DFT results

| Crystal | Space group | Method | Conduction-band effective mass [m₀] |
|---|---|---|---|
| MnBi₂Te₄ | R3̄m | PBE+D3(BJ) | 0.77 |